DFT results

Task: estimate the r2SCAN result for LaAu₁₁Zn [C2/m].
Answer: average volume per atom 18.9 Å3/atom

Q: What does r2SCAN+rVV10 give for C₃₂H₂₆CrN₆S₈ [P1̄]?
A: The net magnetic moment μ is 0.03 μ_B/atom.

Q: What does r2SCAN shifted to the HSE06 gap give for Ba₃CaSn₂O₆ [P3̄m1]?
A: The real part of the refractive index at 589 nm with the electric field perpendicular to c is 2.32 and the index of refraction along c at a wavelength of 589 nm is 2.14.

Task: estimate the r2SCAN result for AlP₃O₉ [P3̄c1].
Answer: aluminum 3p occupation number per atom 0.8, DOS-weighted average of E − E_VBM over occupied Al 3p states -5.58 eV, phosphorus 3p occupation number per atom 1.1, DOS-weighted average of E − E_VBM over occupied P 3p states -6.08 eV, oxygen 2p occupation number per atom 5.0 and DOS-weighted average of E − E_VBM over occupied O 2p states -3.22 eV